Formula; Symmetry; Case; Functional; Remark; Result
sodium lithium lanthanum phosphide NaLi2LaP2; P-3m1, No. 164; -; PBEsol; without LO-TO splitting; top zone-centre optical mode 402 cm⁻¹
ScRuGa intermetallic; Cmcm, No. 63; -; HSE06; -; calculated E_gap 0.00 eV
LaCu2Hg2 intermetallic; Fmmm, No. 69; -; HSE06; -; D(E) averaged from about 0.4 eV below to about 0.4 eV above E_F 0.512 states/eV per atom
Ir2LaB2C; I4/mmm, No. 139; -; r2SCAN; -; "a-axis length 3.875 Å; unit-cell edge length c 10.49 Å; volumetric mass density 11.74 g/cm³; ⟨d_NN⟩ 1.958 Å"
HfZrMg10 intermetallic; C2/m, No. 12; -; HSE06; -; E_f 0.08 eV/atom
Mg3BeH4F4; C2; -; PBEsol; -; static relative permittivity 3.4
PtKO6I; P312, No. 149; (11-20)-plane biaxial strain: -0.75%; r2SCAN; -; "a-axis length 5.161 Å; unit-cell edge length c 5.973 Å; volumetric mass density 5.474 g/cm³; ⟨d_NN⟩ 2.009 Å; shortest I–X distance (X in the first shell) 1.909 Å; maximum first-shell bond length around iodine 1.911 Å"
Ga4HgP4S; R3m, No. 160; -; PET-OMAD-S (machine-learned potential); -; atomic volume 20.9 Å^3/atom